At the r2SCAN level, OsIr (P-6m2) (treated as non-magnetic) shows a calculated band gap of 0.00 eV. At the r²SCAN+rVV10 level, LiCrVF₆ (P4₂nm) shows a calculated band gap of 0.67 eV. At the r2SCAN level, K₂NaVO₄ (Ccc2) shows a calculated band gap of 4.25 eV. At the r²SCAN+U level, Co₂ReO₆ (P4₂nm) shows a calculated band gap of 1.07 eV. According to G0W0 with spin-orbit coupling, TlWF7 (P3) has a calculated band gap of 7.03 eV. According to an optimally tuned hybrid with spin-orbit coupling, CdBr2 (P-3m1) has a calculated band gap of 5.43 eV. Measurements on CdBr2 (R-3m) find a band gap of 4.5 eV. At the r²SCAN+rVV10 level, Si₄BC₄S (P3m1) shows a calculated band gap of 1.34 eV. At the r²SCAN+U level, KFeO₂ (R32) shows a calculated band gap of 2.88 eV. According to r2SCAN, NaCuC₂ (P4/mmm) has a calculated band gap of 1.06 eV. According to HSE06, Sr₃Sb₂Te₂S₄ (R-3m) has a calculated band gap of 1.27 eV. According to r2SCAN, TlP6Cl (Cc) has a calculated band gap of 1.00 eV. According to HSE06, BaSr₃Sb₂O (I4mm) has a calculated band gap of 1.38 eV. According to HSE06+D3, SrSiOTeSe (P2₁2₁2₁) has a calculated band gap of 2.98 eV. According to HSE06, BaAg(CN)₃ (P4/nmm) has a calculated band gap of 2.33 eV. At the HSE06 level, Ir₃SBr₇ (P3m1) shows a calculated band gap of 2.33 eV. At the r2SCAN level, Cs2KCeCl6 (Fm-3m) shows a calculated band gap of 1.22 eV. According to r²SCAN+U, MnI₂Cl₄ (I-4) has a calculated band gap of 2.42 eV. At the r²SCAN+U level, Ba₂CuUO₆ (I4/mmm) shows a calculated band gap of 1.19 eV. At the HSE06 level, ReCl₄ (Cmce) shows a calculated band gap of 1.55 eV. At the HSE06 level, RbZn₂(BO₃)F₂ (R32) shows a calculated band gap of 5.66 eV. According to HSE06, LaOF (P4/nmm) has a calculated band gap of 6.11 eV. At the HSE06+D3 level, Li₂PbO₂ (Imm2) shows a calculated band gap of 3.00 eV. At the HSE06 level, Zr₂I₃Br (P2₁/m) shows a calculated band gap of 0.55 eV. According to HSE06, Ca3Cu3AsP2 (P63/mmc) has a calculated band gap of 0.41 eV. At the an optimally tuned hybrid with spin-orbit coupling level, Cd₃Hf₂O₇ (Cmc2₁) shows a calculated band gap of 3.96 eV. According to HSE06, Rb₂CuInBr₆ (R3) has a calculated band gap of 2.07 eV. According to r2SCAN, Ba2SrF6 (P-3m1) has a calculated band gap of 7.30 eV. At the r2SCAN level, Ti4NiCd (P4/mmm) shows a calculated band gap of 0.00 eV. At the PBE level, NiAlB (Pnma) shows a calculated band gap of 0.00 eV. According to HSE06, K₂SiBr₆ (Fm-3m) has a calculated band gap of 2.39 eV. At the r2SCAN level, HfZr₂O₆ (I4₁/amd) shows a calculated band gap of 4.56 eV. According to evGW0, Na₂ZnTiO₄ (C2) has a calculated band gap of 6.21 eV.